DFT results

Compound, System, Functional, Remark, Closest host-atom distance from S [Å], First-shell coordination number of S
single S atom inserted into amorphous WSi2, "mean over cells, at the most stable site", r²SCAN, "a most stable site has a host atom moved to another place, and a lower one may have been missed; a learned potential made the glass", 2.28, 4.3